Computed values

formula  symmetry  case  theory  remark  magnetic moment [Bohr magnetons per atom]
tetragonal WFeNi6  P4/mmm  -  MVS  -  0.7
tetragonal ZrWCoSi2  I-4m2  +3% biaxial strain in the (001) plane  rMS-RPBEl  -  0.3
tetragonal ZnRhCo2C  P4/mmm  -  mBEEF  -  0.2
monoclinic Ta2Co7  C2/m  -  rMS-RPBEl  -  0.9
cubic LuCu6N8  Fm-3m  -  optB86b-vdW  doubtful: the run may have ended in a false, metastable or unconverged electronic or spin state  0.0
cubic MnRh2Ga  Fm-3m  spins up-up-down-down  PBEsol  -  0.0
MgVCo4Ga2  P4/mmm  -  AM05  -  0.1
orthorhombic PbVS3  Cmc2_1  spins alternating (100) planes  LDA  -  0.0
monoclinic AgNiF4  P2_1/c  spins parallel  HSE06  -  0.2
cubic CrIr3  Pm-3m  +0.75% uniaxial strain along [111]  TPSS  -  0.3
rhombohedral RuCo3Ag  R3m  -  r2SCAN  -  1.3
cubic YVO3  Pm-3m  -  PBEsol  doubtful  0.1
CePt2Zn3  P6/mmm  -  rMS-RPBEl  -  0.1
tetragonal Na3FeO4 (sodium ferrate(V))  I4/mmm  -  PBEsol  not the ground state  0.6
Cu2MnTiS4  Fmm2  -  HISS  -  0.0
tetragonal MoPd2Ag  P4/mmm  at 16 GPa  HSEsol  -  0.8